DFT results

formula	space group	case	theory	remark	result
BaTiO₃ (perovskite, 8 f.u. cell, 2 Hf in place of Ti)	-	single stress-free SQS cell, Cm	r²SCAN+rVV10	not checked against measurements	average bond length d_av of Ba 2.862 Å; shortest bond distance involving barium 2.768 Å; Ba effective coordination number 11.9; Δr_max(Ba) from the ideal site 0.12 Å; average bond length d_av of Hf 2.073 Å; shortest bond distance involving hafnium 2.041 Å
layered hexagonal (held flat) GaN with Zn on 12.5% of the cation sites and compensating vacancies on 4.17% of the N sites	-	stress-free, one quasi-random Ga42Zn6N46 cell	DFT-PBEsol	not checked against measurements	energy referenced to the wurtzite polymorph 395.3 meV per formula unit
the reaction SiHCl3* → SiHCl2* + Cl* on Si-terminated MnP-type RhSi(011) (axes b < a < c)	-	-	optB88-vdW//rev-vdW-DF2	not checked against measurements	ΔE_r (each adsorbed species calculated separately) -1.37 eV
glassy GaF₃	-	reaction Ga* + 3 F* + 3 SiCl4(g) → Ga vacancy + GaCl3(g) + 3 SiFCl3(g) at a top Ga atom (originally bonded to 5 F), cell area 1.39 nm²	RPBE//r²SCAN+rVV10	r2SCAN+rVV10 missed its lab check on which materials etch; one site of one small amorphous model	overall reaction energy per atom removed -0.78 eV
RuO₄* → RuO₃* + O* on Ru(0001) precovered with 5.9 O/nm²	-	A = 1.02 nm²	harmonic transition-state theory on rev-vdW-DF2	this method missed its lab check on clean surfaces' barriers; a bond is so stretched that an adsorbate may be little more than its pieces; an adsorbed state may be short-lived; a ligand has nearly left the adsorbed molecule; no saddle was found on the path; may be too fast, as any rise to the separated fragments isn't counted	log10 k_f(200 °C) in s⁻¹ 13.0; log10 k_f(300 °C) in s⁻¹ 13.0; log10 k_f(400 °C) in s⁻¹ 13.1
aqueous [Ta(C6H5O7)(OH)3]⁻	-	distorted octahedral, singlet, ligand bound by 1 alcohol O and 2 carboxyl O, protonated at carboxyl O; ligand, in any protonation state: citrate	ωB97M-V/SMD//B3LYP-D4 with no outer waters	-	Wiberg bond order from Ta to the ligand's alcohol O 0.77; lowest tantalum–carboxyl oxygen Wiberg bond order 0.40; highest Ta–O(carboxyl) Wiberg bond order 0.46; lowest Ta–OH Wiberg bond index 0.91; largest Wiberg index between tantalum and any coordinated OH⁻ 0.94
gaseous SnH3(tBu)	-	name: (tert-butyl)trihydridotin	B2GP-PLYP-D3(BJ)//ωB97X-D3(BJ)	not checked against measurements; the ion is at best metastable	AEA -0.47 eV; vertical photodetachment energy of the anion 0.83 eV
non-crystalline In–Ga–Zn oxide with [In]:[Ga]:[Zn] = 4:2:3	-	In atom (bonded to 5 O; to 6 O without the defect; 3.91 Å from the defect) at an O vacancy (charge 0; the missing O was bonded to 1 In, 1 Ga and 1 Zn; nearest metals In at 1.4 Å, Zn at 1.9 Å, Zn at 2.7 Å, Ga at 3.1 Å and In at 3.4 Å)	DFT-r2SCAN	such values missed their lab check, which had only other elements; a learned potential made the glass	¹¹⁵In quadrupolar coupling constant C_Q -237 MHz; EFG tensor asymmetry 0.75
gaseous tris(tert-butyl)gallium (Ga(tBu)3)	-	C atom (bonded to 3 H and C; one of 9 alike), isolated molecule	HSE06 ΔSCF on r²SCAN+rVV10 geometries	its lab check passed, but lacked some of these elements	C 1s photoelectron peak position on a vacuum-referenced binding-energy scale calibrated with one experimental line 290.01 eV; C 1s BE shift from C with 4 bonded H neighbors in CH₄ vapor -0.83 eV
CuAu-ordered GaAlAs2	P-4m2	Au on Ga's site, an ordered alloy	r²SCAN with HSE06 band edges	such peaks were too low in GaN	emission peak energy for radiative hole capture in charge state -2 0.94 eV
gaseous AlH(nBu)	-	name: butylhydridoaluminium	ωB97M-V//ωB97X-D3(BJ)	-	energy of the optimised cation relative to the vertically ionised molecule -1.07 eV; energy of the relaxed anion relative to the anion at the neutral geometry -0.40 eV
clean CoSi₂(111) with the surface stacking sequence Si/Co/Si	-	surface Si atom (bonded to 3 Co and 3 Si, and to Cl of the adsorbate; 0.1 Å below the adsorbate-free surface's top heavy atom; one of 3 alike) beside intact adsorbed BCl3, θ = 0.91 nm⁻²	r²SCAN on r²SCAN+rVV10 geometries	at best metastable, as a reacted form is lower	ground-state Bader charge of Si 0.83 e; Bader charge on core-ionised Si, counting the hole's positive charge -0.11 e
an isolated pair of neutral Al and Ta atoms	-	lowest electronic state found, relative to the separate atoms	scalar-relativistic LDA	not checked against measurements; lacks spin-orbit coupling, which matters here	interaction energy at a separation of 1.5 Å 12.01 eV; interaction energy at a separation of 1.6 Å 7.317 eV; interaction energy at a separation of 1.8 Å 1.712 eV; interaction energy at a separation of 2 Å -0.854 eV; interaction energy at a separation of 2.2 Å -1.940 eV; interaction energy at a separation of 2.4 Å -2.690 eV
a-InGaZnO₄ (cooling rate 270 K/ps)	-	O atom (bonded to 1 In, 1 Ga and 1 Zn; 2.62 Å from the defect) at an O vacancy (charge 0; the missing O was bonded to 2 In, 1 Ga and 1 Zn; nearest metals Ga at 1.6 Å, In at 1.9 Å, Zn at 2.0 Å, In at 2.3 Å and In at 3.6 Å)	HSE06 on r²SCAN geometries	such values missed their lab check; a learned potential made the glass	oxygen-17 quadrupolar coupling C_Q 4.95 MHz
C15 LaNi₂	Fd3̄m	structure optimized with r2SCAN	LAK	-	Sharvin conductance per unit area through the (001) plane 0.408 ×10¹⁵ S/m²; Sharvin conductance per unit area through the (110) plane 0.460 ×10¹⁵ S/m²; Sharvin conductance per unit area through the (111) plane 0.482 ×10¹⁵ S/m²
c-BN	-	vacancy on the B sublattice, charge 0, spin 3/2, about Td symmetry, nucleus: B with 4 N at 1.52 to 1.58 Å, 1.52 Å from the atom with the most spin, mean of 12 alike	DD-PBE0 on HSE06 geometries	the sign means little, as η is near 1	nuclear quadrupole coupling constant of ¹¹B -0.31 MHz
free pair of neutral ruthenium and osmium atoms	-	unrestricted formalism, lowest electronic state obtained	scalar-relativistic r²SCAN	spin-contaminated, so the true ground state's may differ	number of unpaired electrons (n_α − n_β) at r = 0.4 Å 2; number of unpaired electrons (n_α − n_β) at r = 0.8 Å 4
electron-attachment-induced fragmentation of vapor-phase SiHBrI₂ into SiHBrI⁻ and neutral I	-	-	PBE0-D3(BJ)//ωB97X-D3(BJ)	not checked against measurements	thermochemical onset at 0 K 0.42 eV
non-crystalline In–Ga–Zn oxide with [In]:[Ga]:[Zn] = 2:1:2	-	O atom (bonded to 1 In, 1 Ga and 1 Zn; 3.52 Å from the defect) at an O vacancy holding two H (charge +2; as one H on metal and a hydroxyl; the missing O was bonded to 2 In and 2 Zn; nearest metals In at 2.2 Å, In at 2.6 Å, Zn at 2.7 Å, Zn at 3.0 Å and In at 3.8 Å)	DFT-r2SCAN	such values missed their lab check; a learned potential made the glass; the structure isn't a minimum in HSE06	oxygen-17 quadrupolar coupling C_Q 4.18 MHz; EFG tensor asymmetry 0.30
Mo(NH₂) + F⁻ channel of DEA to gaseous MoF(NH₂)	-	-	CCSD(T)//ωB97X-D3(BJ)	not checked against measurements; a structure keeps a stray imaginary mode	thermochemical onset at 0 K 2.28 eV
bare Mo(110) surface	-	reaction [C6H6N]* + Mo(NtBu)2(NMe2)2 → NMe2* + [C6H6N]Mo(NtBu)2(NMe2)* (Mo(NtBu)2(NMe2)2 = bis(tert-butylimido)bis(dimethylamido)molybdenum) at a full inhibitor layer of aniline (bound by aniline → C6H6N* + ½ H2; 2.6 per nm²), less one molecule per cell,, 1.54 nm² supercell, gas pressure 10 Pa	transition-state theory on optB88-vdW//r²SCAN+rVV10	not checked against measurements; an unconfirmed saddle; the product can fall back, so it assumes a further step that takes 1 s; with estimated vibrations	log10 of the net rate per site in s⁻¹ at 150 °C, ignoring competing reactions 3.3; log10 of the net rate per site in s⁻¹ at 250 °C, ignoring competing reactions -1.0; log10 of the net rate per site in s⁻¹ at 350 °C, ignoring competing reactions -3.9
non-crystalline In–Ga–Zn oxide with [In]:[Ga]:[Zn] = 4:1:1	-	In atom (bonded to 5 O; 2.79 Å from the defect) at interstitial H (charge -1; as a hydroxyl; nearest metals In at 2.4 Å, Zn at 2.6 Å, In at 2.8 Å, In at 2.8 Å and In at 3.1 Å)	DFT-r2SCAN	not checked against measurements; a learned potential made the glass; metals trap two of the electrons, and in HSE06 such forms are almost never as stable as charge +1; includes a lasting rearrangement of the glass; without the cell's charged background, about 0.2 eV higher per unit of positive charge; with the core hole its sign may differ	In 1s binding energy shift without final-state effects, relative to the In average in the defect-free film -0.22 eV; In 1s binding energy shift in the initial-state approximation, relative to the same atom without the defect -0.01 eV
gas-phase electron-impact dissociative ionization AuCl(NH₃) + e⁻ → Cl⁺ + Au(NH₃) + 2e⁻	-	-	B2GP-PLYP-D3(BJ)//ωB97X-D3(BJ)	not checked against measurements	thermochemical onset at 0 K 17.23 eV
polar Pca2₁ Hf₀.₅Zr₀.₅O₂ containing Be on 9.38% of cation sites together with compensating O-site vacancies on 4.69% of O sites	-	zero stress, single Zr₁₅Hf₁₄Be₃O₆₁ SQS, homogeneous polarization switching via the tetragonal phase	r²SCAN+rVV10	not checked against measurements; the tetragonal structure is distorted; the reversed state isn't stable	ΔE‡ to reach the t phase 55.9 meV per formula unit
Si₂N₂O glass	-	one Ar atom, most favorable site in one cell, center to nearest glass atom 3.21 Å before insertion, shortest contact after insertion 3.23 Å for Ar–O, no thermal motion	r²SCAN+rVV10	a learned potential made the glass	QTAIM charge of Ar -0.01 e; max. atomic displ. (host atoms) 0.03 Å; strain energy of the glass network 0.00 eV
diamond cubic Si	-	vacancy–Li complex (V_Si–Liᵢ), net magnetization 3 μB (q = 0), 2 μB (q = -1)	DFT-r2SCAN	the spin is unsure; such barriers missed their lab check, and real ones can be far lower	ΔE_b for e⁻ capture (Marcus), initial charge state 0 0.07 eV; Marcus barrier for valence-band hole capture by the -1 charge state 0.35 eV
the reaction SiH2CH3* → CH3* + SiH2* on Co/Si-terminated CoSi(100)	-	-	RPBE//rev-vdW-DF2	-	energy barrier for the surface reaction from the adsorbed initial state 0.99 eV
RuAl(110) (clean surface)	-	C atom (bonded to 3 H and N; one of 6 alike) of intact adsorbed ZrCp(NMe2)3, θ = 1.00 nm⁻²	r²SCAN ΔSCF on r²SCAN+rVV10 geometries	not checked against measurements	C 1s binding energy plus the adsorbate-free surface's work function, minus the 1s binding energy of C bonded to 3 H and N in gas-phase ZrCp(NMe2)3 -0.52 eV; initial-state part of the C 1s shift (relative to C bonded to 3 H and N in gaseous ZrCp(NMe2)3, after adding the adsorbate-free surface's work function) 1.96 eV; final-state (screening) part of the C 1s shift (relative to C bonded to 3 H and N in gaseous ZrCp(NMe2)3, after adding the adsorbate-free surface's work function) -2.48 eV
the gas-phase dissociative ionization e⁻ + Mo(NtBu)F2 → Mo(NtBu)F⁺ + F + 2 e⁻	-	-	PBE0-D3(BJ)//ωB97X-D3(BJ)	not checked against measurements	thermochemical onset at 0 K 12.69 eV
freestanding (001)-oriented monoclinic HfO₂ (P21/c) thin film with a thickness of 6 cation layers	-	pristine surfaces, 2D lattice optimized, areas of the initial as-cut cell	one-shot HSE06 on r²SCAN+rVV10 orbitals and geometries	not checked against measurements; the k-mesh can miss a band edge	EA (bulk band edge, mean of both faces) 3.03 eV
non-crystalline In–Ga–Zn oxide with [In]:[Ga]:[Zn] = 1:3:2	-	Ga atom (bonded to 4 O at 1.86 to 1.90 Å), melt-quench model no. 3, without defects	DFT-r2SCAN	such values missed their lab check; a learned potential made the glass	gallium-71 quadrupolar coupling C_Q 28.1 MHz; EFG tensor asymmetry 0.58
IrSi	Pnma	H at a vacancy trap on the Ir sublattice, H coordinated by 1 Ir and 1 Si	DFT-r2SCAN	-	H vibrational energy ħω (lowest of three modes, frozen host lattice) 68 meV; energy quantum of the second-highest of the three localised hydrogen vibrations with the host held fixed 88 meV; highest of the three localised-mode energies of hydrogen (frozen host) 247 meV